DFT results

Rh(111) + 12.1 O/nm² (adsorbed on the bare surface), reaction O(g) → O(surface), 0.75 nm^2 surface supercell
functional: rev-vdW-DF2//r2SCAN+rVV10
remark: r2SCAN+rVV10 missed its lab check; a rebuilt layer, which a real surface needn't reach; r2SCAN+rVV10's magnetism here may be an artefact
average ΔE of reaction over the coverage range from zero to the present coverage: -4.72 eV

initially bare diamond(100), with symmetric dimers (2×1), after adsorbing 1.0 HF per nm², reaction HF(g) → HF(surface, split or whole), 1.01 nm^2 surface supercell
functional: rev-vdW-DF2//r2SCAN+rVV10
remark: r2SCAN+rVV10 missed its lab check on metals; r2SCAN+rVV10's magnetism here may be an artefact
average ΔE of reaction over the coverage range from zero to the present coverage: -3.06 eV

4H-SiC(0001), with one H on each top Si atom, after replacing 3.1 H per nm² by I, reaction H(surface) + HI(g) → I(surface) + H2(g), 0.98 nm² cell
functional: (RPA+rSE)@PBEsol//r2SCAN+rVV10
remark: r2SCAN+rVV10 missed its lab check on metals; on the hexagonally stacked one of this polytype's two terraces
average ΔE of reaction over the coverage range from zero to the present coverage: -0.89 eV

silicon (110) surface, fully hydrogen-terminated with one H per top Si atom, after adsorbing 1.6 HF per nm², reaction HF(g) → HF(surface, split or whole), 1.25 nm^2 surface supercell
functional: RPBE//r2SCAN+rVV10
remark: r2SCAN+rVV10 missed its lab check on metals; a rebuilt layer, which a real surface needn't reach
average ΔE of reaction over the coverage range from zero to the present coverage: -0.70 eV
average reaction energy from 0.8 per nm² to this coverage: -0.99 eV

Nb(110) + 4.3 Br/nm² (adsorbed on the bare surface), reaction HBr(g) → Br(surface) + 1/2 H2(g), 0.92 nm^2 surface supercell
functional: r2SCAN+rVV10
remark: this method missed its lab check
average ΔE of reaction over the coverage range from zero to the present coverage: -2.98 eV